DFT results

When the reaction MoHCp(CO)3* → MoHCp(CO)2* + CO* on Mo(110) precovered with 11.4 H per nm² (1.75 nm² surface supercell) is calculated with harmonic transition-state theory on r2SCAN+rVV10//rev-vdW-DF2 (remark: the same calculation in rev-vdW-DF2 missed its lab check on clean surfaces' barriers; the saddle has no imaginary mode on a rigid slab; DFT didn't follow the whole path; the saddle is mainly another motion than the bond's breaking; may be too fast, as any rise to the separated fragments isn't counted), the log10 of the reaction probability per collision from the gas (300 °C, if the layer doesn't block it) is 0.0. When adsorbed SiH3N(CH3)2 splitting into adsorbed N(CH3)2 and SiH3 on Ni/Si-terminated NiSi(111) predosed with 0.6 iPr-dad per nm² (1.54 nm² cell, iPr-dad: 1,4-diisopropyl-1,4-diazabutadiene) is calculated with harmonic transition-state theory on RPBE//rev-vdW-DF2 (remark: may be too fast, as any rise to the separated fragments isn't counted), the log10 of the reaction probability per collision from the gas (300 °C, if the layer doesn't block it) is -6.6. When SiH3N(CH3)2* dissociation into SiH2N(CH3)2* and H* on Si-terminated TaSi2(10-12) with 7.9 preadsorbed Br atoms per nm² (1.53 nm² surface supercell) is calculated with harmonic transition-state theory on r2SCAN+rVV10//rev-vdW-DF2 (remark: the same calculation in rev-vdW-DF2 missed its lab check on clean surfaces' barriers; the layer has a lower arrangement that the search missed; the surface itself rearranges; the layer rearranges into a higher form than its reference, and a lower one may exist; may include a further rebuilding of the surface; may be too fast, as any rise to the separated fragments isn't counted), the log10 of the reaction probability per collision from the gas (300 °C, if the layer doesn't block it) is -13.6. We ran harmonic transition-state theory on optB88-vdW//rev-vdW-DF2 on HCOOH* → COOH* + H* on Ru(0001) with 3.1 Me-amd per nm² (1.59 nm² cell, Me-amd: N,N'-dimethylacetamidinate) (remark: the same calculation in rev-vdW-DF2 missed its lab check on clean surfaces' barriers; any barrier to entering the layer is left out) and found that its log10 of the reaction probability per collision from the gas (300 °C, if the layer doesn't block it) is -3.3. We ran harmonic transition-state theory on r2SCAN+rVV10//rev-vdW-DF2 on SiH4* → SiH3* + H* on Ir(211) with 1.6 hfac ligands per nm² preadsorbed (1.82 nm² cell, hfac: hexafluoroacetylacetonate) (remark: the same calculation in rev-vdW-DF2 missed its lab check on clean surfaces' barriers; the saddle is mainly another motion than the bond's breaking; may be too fast, as any rise to the separated fragments isn't counted; a reactant or product has no intact minimum) and found that its log10 of the reaction probability per collision from the gas (300 °C, if the layer doesn't block it) is -1.5. When the reaction Al(C2H5)2(Cp)* → Al(C2H5)(Cp)* + C2H5* on Al/Ru-terminated RuAl(110) is calculated with harmonic transition-state theory on RPBE//rev-vdW-DF2, the log10 of the reaction probability per collision from the gas (300 °C) is -0.3.